MnCoPt6 (P4/mmm), +4.5% shear strain between [001] and [100]; PET-OMat-S (machine-learned potential); energy relative to the unstrained cell 9.451 meV/atom; shear stress 4.584 GPa
ZrO2 (Pca21), -3.6% biaxial strain in the (100) plane; rigid-ion Morse (force field); energy relative to the unstrained cell 48.97 meV/atom; mean in-plane stress, positive in tension -18.95 GPa
tetragonal AgInI2 (#140), biaxially strained by +2% in the (110) plane; MACE-MPA-0 (machine-learned potential); energy relative to the unstrained cell 2.720 meV/atom; mean in-plane stress, positive in tension 0.599 GPa
rhombohedral GaAl4P2Sb3 (#160), (10-10) in-plane biaxial strain of -2.25%, no out-of-plane cell relaxation; PET-MAD-S 1.6 (machine-learned potential); energy relative to the unstrained cell 12.68 meV/atom; mean in-plane stress, positive in tension -3.694 GPa
monoclinic SnPtS2Se2 (#6), biaxially strained by +3% in the (001) plane; PBE+D3(BJ); energy relative to the unstrained cell 15.70 meV/atom; mean in-plane stress, positive in tension 3.938 GPa
tetragonal Nd2SbO2 (#139), biaxially strained by -2% in the (110) plane; PBE (remark: doubtful: the reference from which the result counts may be unsound); energy relative to the unstrained cell -45.64 meV/atom
hexagonal La2Au2SnAs (#187), (0001) in-plane biaxial strain of -3%, no out-of-plane cell relaxation; PBE (remark: doubtful); energy relative to the unstrained cell 31.65 meV/atom
rhombohedral CaBi2SnO6 (#148), biaxially strained by +1.5% in the (0001) plane; PBE+D3(BJ); energy relative to the unstrained cell 4.572 meV/atom; mean in-plane stress, positive in tension 3.098 GPa